Calculated properties

Hg2TeS [I-42d] | r²SCAN+rVV10 | volumetric mass density: 7.80 g cm⁻³ | energy above the convex hull of competing phases: 35 meV per atom | cohesive energy per atom: 1.93 eV/atom | total DOS at the Fermi energy: 0.00 per eV per atom
Al5O6(NO2)(OH)2 [P-1] | hybrid DFT (HSE06) | theoretical direct band gap: 4.50 eV
MgGa2O4 [P4122] | DFT (r2SCAN) | formation enthalpy: -2.39 eV/atom
double perovskite La2ZnTiO6 | hybrid DFT (HSE06) (remark: without LO-TO splitting) | ω_max(Γ): 712 1/cm
LiRaN [P2_13] | r²SCAN+rVV10 | total magnetic moment per atom: 0.00 μB/atom
CsGaSi7Te12 [R3] | hybrid DFT (HSE06) | total magnetic moment per atom: 0.00 μB/atom
TmCuZnS3 [R3m] | r²SCAN+rVV10 | atomic volume: 19.4 Å³/atom
Mg3Zn9As8 [I2_12_12_1], non-spin-polarized | r²SCAN+rVV10 | atomic volume: 20.8 Å³/atom